DFT results

lanthanum tin germanide La2SnGe2 in P4/mbm, Pb substituting for Sn (Pb_Sn), substitution level 1/6 by HSE06 hybrid DFT => density of states within about 0.4 eV of the Fermi level 0.352 states/eV per atom
A15 V3Pd by WC => density of states within about 0.4 eV of the Fermi level 1.356 states/eV per atom
IrCoCu2Al6 intermetallic in P3m1, Ni substituting for Cu (Ni_Cu) (next to 8 Al and 3 Co), 12.5% Ni doping by HSE06 hybrid DFT => density of states within about 0.4 eV of the Fermi level 0.213 states/eV per atom
Mg9InSn2 intermetallic in P4/mmm by r2SCAN meta-GGA => density of states within about 0.4 eV of the Fermi level 0.362 states/eV per atom
Ca2AgCu3Sn4 intermetallic in C222, Zr substituting for Ca (Zr_Ca), substitution level 1/6 by DFT (PBEsol) => density of states within about 0.4 eV of the Fermi level 0.367 states/eV per atom
IrAl3 intermetallic in P63/mmc, Ga substituting for Al (Ga_Al) (11-fold site), 4.17% Ga doping by DFT (PBEsol) => density of states within about 0.4 eV of the Fermi level 0.225 states/eV per atom
Ta4FePt intermetallic in P4/mcc, neutral missing Pt atom (v_Pt), cell size N_atoms = 24 by HISS => density of states within about 0.4 eV of the Fermi level 0.672 states/eV per atom
titanium zinc indium nitride Ti4ZnInN2 in P-6m2 by OFR2 => density of states within about 0.4 eV of the Fermi level 0.470 states/eV per atom
Rh3AuZn4 intermetallic in Pmmm, Ni substituting for Zn (Ni_Zn) (next to 4 Au and 4 Rh), substitution level 1/16 by MS1 => density of states within about 0.4 eV of the Fermi level 0.415 states/eV per atom
HfTa7C8 in P2/m, neutral Ta vacancy (site 1 of 5), 32-atom cell by r²SCAN+SOC => density of states within about 0.4 eV of the Fermi level 0.271 states/eV per atom
SrRuP in P4/nmm, neutral P vacancy, 24-atom cell by HSEsol => density of states within about 0.4 eV of the Fermi level 0.451 states/eV per atom
titanium niobium gallium carbide TiNbGaC in P-3m1 by r2SCAN meta-GGA => density of states within about 0.4 eV of the Fermi level 0.327 states/eV per atom
Ba3Mg3Au6ZnCd2 in C2 by DFT-LDA => density of states within about 0.4 eV of the Fermi level 0.465 states/eV per atom
L12 Pt3Al, Ti substituting for Pt (Ti_Pt), 16.7% Ti doping by WC => density of states within about 0.4 eV of the Fermi level 0.795 states/eV per atom
PtSeTe in P3m1, Fe substituting for Pt (Fe_Pt) (site 2 of 4), 25% Fe doping by r2SCAN meta-GGA => density of states within about 0.4 eV of the Fermi level 0.449 states/eV per atom, spin polarisation near the Fermi level -11.20 %, net spin moment of the cell 3.894 μB, largest spin moment on one atom 3.414 μB
Sn2Si6C7Ge in R3m, neutral missing C atom (v_C) (site 6 of 7), cell size N_atoms = 48 by HSEsol => density of states within about 0.4 eV of the Fermi level 0.094 states/eV per atom
CsCl-type ruthenium aluminide, Au substituting for Al (Au_Al), substitution level 1/16 by r2SCAN meta-GGA => density of states within about 0.4 eV of the Fermi level 0.761 states/eV per atom
SrPt2ZnIn intermetallic in I-4m2 by WC => density of states within about 0.4 eV of the Fermi level 0.428 states/eV per atom
211 MAX phase Ti2AlC, W substituting for Ti (W_Ti), substitution level 1/16 by revTPSS => density of states within about 0.4 eV of the Fermi level 0.394 states/eV per atom
tin germanide Sn5Ge7 in P2, P substituting for Ge (P_Ge) (site 4 of 4), substitution level 1/14 by HSE06 hybrid DFT => density of states within about 0.4 eV of the Fermi level 0.146 states/eV per atom
magnesium copper tin telluride MgCu2SnTe4 in P-42m by rVV10 (remark: doubtful: the average over energy may be far from the value at the Fermi level itself, and can even change the other way) => density of states within about 0.4 eV of the Fermi level 0.296 states/eV per atom
Ca6Al2O in C2/m, neutral O interstitial, 36-atom cell by r2SCAN meta-GGA => density of states within about 0.4 eV of the Fermi level 0.620 states/eV per atom
HfAuAg intermetallic in I4mm by BEEF-vdW => density of states within about 0.4 eV of the Fermi level 0.517 states/eV per atom
Pd4Zn2SnGe in P4/mmm, Ni substituting for Zn (8-fold site), 1 in 8 by HSE06 hybrid DFT => density of states within about 0.4 eV of the Fermi level 0.315 states/eV per atom